Calculated properties

We ran RPBE on Sc3LaO6 (space group R3) and found that its second-order elastic constant C33 is 186.2 GPa, its second-order elastic constant C44 is 61.70 GPa, its ν (Hill average) is 0.292, its isotropic aggregate VP is 6.967 km/s, its polycrystalline shear wave velocity is 3.778 km/s and its θD^el is 529.8 K. When Hf2CN (space group R-3m, no. 166) is calculated with GGA-PBEsol, the mean density of states in a window of roughly ±0.2 eV centred on EF is 0.220 states/eV per atom and the average vF is 9.236 10⁵ m/s.